DFT results

At the r2SCAN level, Au3TlPbSb2 (space group R-3m) shows a density of 11.06 g/cm³, an energy above competing phases of 62 meV/atom, a cohesive energy of 2.93 eV/atom and a states at Fermi level of 0.37 per eV per atom.

According to r2SCAN, Ba3SrN2F2 (space group Cm) has a density of 5.37 g/cm³, an energy above competing phases of 4 meV/atom and a cohesive energy of 4.39 eV/atom.

At the r2SCAN level, PbY2O4 (space group Fd-3m) shows a density of 6.33 g/cm³, an energy above competing phases of 96 meV/atom and a cohesive energy of 6.23 eV/atom.

According to r2SCAN, InThTe (space group P4/nmm) has a density of 8.81 g/cm³, an energy above competing phases of 23 meV/atom, a cohesive energy of 4.50 eV/atom and a states at Fermi level of 0.50 per eV per atom.

At the r2SCAN level, YbCuSb (space group P63/mmc) shows a density of 8.89 g/cm³, an energy above competing phases of -24 meV/atom and a cohesive energy of 3.60 eV/atom.

According to r²SCAN+rVV10, Ca3NbON3 (space group R3m) has a density of 4.05 g/cm³, an energy above competing phases of 90 meV/atom and a cohesive energy of 5.66 eV/atom.

At the r²SCAN+rVV10 level, half-Heusler HfIrAs shows a density of 13.17 g/cm³, an energy above competing phases of -22 meV/atom, a cohesive energy of 6.77 eV/atom and a states at Fermi level of 0.004 per eV per atom.

According to r2SCAN, Ti3RhB4 (space group Pmmm) has a density of 5.98 g/cm³, an energy above competing phases of 12 meV/atom, a cohesive energy of 6.56 eV/atom and a states at Fermi level of 0.35 per eV per atom.